Calculated properties

body-centered cubic elemental tantalum(001) slab, 8.2-Å-thick slab by r2SCAN → work function 3.8 eV [observed: work function 4.15 eV (single crystal, (001) face)]
DyTiGe, film, in (001) orientation,, thickness ≈ 8 Å by PBEsol → work function 2.8 eV
tetragonal FeCo2Pt(110) slab (P4mm), 5.6-Å-thick slab by HSEsol → work function 4.8 eV
Mg3Y2 (P4/mmm), (110) surface, 7.9 Å film by PBEsol → work function 3.7 eV
SrTl, (110) film, about 8 Å thick, with Mg for the outermost Sr by MS1 → work function 3.7 eV
hexagonal VIrGa(10-10) slab (P-62m), 18.6-Å-thick slab by HISS (remark: doubtful: the cells may be in different spin or electronic states, so their differences needn't come from the stated change) → work function 4.4 eV
Rh2InP (Pmmn), (100) surface, 7.1 Å film by HSE06 (remark: doubtful) → work function 4.7 eV
tetragonal NbNiSi2(100) slab (P4/nmm), 5.3-Å-thick slab by PBEsol → work function 4.7 eV
orthorhombic Zr4TiZn(010) slab (Cmmm), 12.9-Å-thick slab by r²SCAN+SOC → work function 3.9 eV
tetragonal MoRuAl(110) slab (I4mm), 6.2-Å-thick slab by BEEF-vdW → work function 4.6 eV
orthorhombic SrPt2In3(110) slab (Cmcm), 13.5-Å-thick slab by r²SCAN+SOC → work function 2.6 eV
tetragonal NbNi2Si2(100) slab (I4/mmm), 7.2-Å-thick slab by r2SCAN → work function 4.9 eV